| formula | case | functional | remark | result |
|---|---|---|---|---|
| the aqueous oxidation of the Ge-Ge bond of GeH(GeH3)(SiH3)-GeH3 (a cluster model of SiGe) by H2O2 | 3 further explicit waters, etchant at 1 mol/L, one-step oxidation | ωB97M-V/C-PCM//B3LYP-D4 | this method missed its lab check | transition-state Gibbs free energy relative to separated reactants, formation of 2 Ge-O bonds with Ge-Ge and O-O cleavage at 25 °C 175.6 kJ/mol |
| Al(OH)2(H2O)–NHAl(OH)2(H2O) + H2O (aqueous Al–N cleavage assisted by NH3, AlN cluster model) | extra explicit H2O: 3, etchant: 1 mol/L, reaction type: hydrolysis | ωB97M-V/C-PCM//B3LYP-D4 | this method missed its lab check; includes the metal's uptake of water; the metal may hold too few waters; forms with a further bridge, which can be much lower, were left out | free energy change from the separate reactants to the Al-N bond-breaking transition state at 25 °C 8.7 kJ/mol; G(product complex) − G(separated reactants) at 25 °C -79.1 kJ/mol |
| aqueous oxidation of the Si-B bond of SiH2(OH)-BH3⁻ (a cluster model of boron-doped silicon) by H2O2 with HF | 3 extra explicit H2O, preassociated etchant at 1 mol/L, concerted oxidation | ωB97M-V/C-PCM//B3LYP-D4 | this method missed its lab check; probably too high, as this functional overestimates saddles with a long O-O bond | free-energy barrier relative to infinitely separated reactants, Si-O forms, B-O forms, Si-B breaks, O-O breaks, H transfer, 25 °C 124.5 kJ/mol |
| oxidation by aqueous peracetic acid (PAA) of the Ge–Ge bond in germanium modeled as a Ge(GeH3)2(OH)–GeH3 cluster | 3 additional explicit water molecules, 1 M etchant, single-step oxidation | ωB97M-V/SMD//B3LYP-D4 | this method missed its lab check | relative Gibbs energy of the TS referenced to separated reactants (2 Ge-O bonds formed, Ge-Ge bond broken, O-O bond broken, H transferred, 25 °C) 119.4 kJ/mol |
| the aqueous cleavage of the Hf-O bond of HfF3-OSi(OH)3 (a cluster model of a silicate of Hf) by water | 3 further explicit waters, in pure water, hydrolysis | ωB97M-V/SMD//B3LYP-D4 | this method missed its lab check; includes the metal's uptake of water; the metal may hold too few waters; forms with a further bridge, which can be much lower, were left out | free energy change from the separate reactants to the Hf-O bond-breaking transition state at 25 °C -33.1 kJ/mol |
| the aqueous cleavage of the Al-N bond of Al(OH)2(H2O)-NHAl(OH)2(H2O) (a cluster model of AlN) by water | 3 further explicit waters, in pure water, hydrolysis | ωB97M-V/C-PCM//B3LYP-D4 | this method missed its lab check; includes the metal's uptake of water; the metal may hold too few waters; forms with a further bridge, which can be much lower, were left out | free energy change from the separate reactants to the Al-N bond-breaking transition state at 25 °C 29.6 kJ/mol |
| HF-mediated oxidation of the Ge-H linkage of cluster GeH(SiH3)2-H (SiGe model) by peracetic acid in H2O | 3 extra explicit H2O, preassociated etchant at 1 mol/L, concerted oxidation | ωB97M-V/SMD//B3LYP-D4 | this method missed its lab check; probably too high, as this functional overestimates saddles with a long O-O bond | free energy barrier from the separated reactants at 25 °C for forming Ge–O and H–O bonds and breaking Ge–H and O–O bonds with transfer of 2 H 127.3 kJ/mol |
| SiH3-SiH3 + H2O in water, Si-Si bond cleavage (cluster model of silicon) | no added explicit water, 1 mol L⁻¹ etchant, direct reaction path bypassing any adduct | PBE0-D3(BJ)/SMD//B3LYP-D4 | this method missed its lab check | relative free energy of the transition state with respect to the separated reactants, Si-O forms, Si-Si breaks and H transfers, 25 °C 174.6 kJ/mol; G(product complex) − G(separated reactants) at 25 °C -38.5 kJ/mol |
| Ge-Ge bond cleavage by F⁻ in the germanium cluster model GeH2(GeH3)-GeH3 in water | no added explicit water, 1 mol L⁻¹ etchant, direct reaction path bypassing any adduct | LC-ωPBE-D3(BJ)/SMD//B3LYP-D4 | this method missed its lab check; no saddle was found, so a constrained structure stands in for it; with so few waters the separated reactants lie too high, so the etchant seems too reactive | Gibbs energy of the transition state relative to the separated reactants (Ge-F forms and Ge-Ge breaks, 25 °C) 84.8 kJ/mol |
| aqueous-phase Si–Cl bond cleavage by H2O in a Si(SiH3)3–Cl cluster representing silicon after halogen etching | in water alone, 1 additional explicit solvent water, direct route with no adduct | DLPNO-CCSD(T)/CBS//B3LYP-D4 plus ωB97M-V/SMD solvation | this method missed its lab check; no saddle was found, so a constrained structure stands in for it | G(TS) − G(separated reactants) at 25 °C for forming Si-O, breaking Si-Cl and transferring H 98.6 kJ/mol |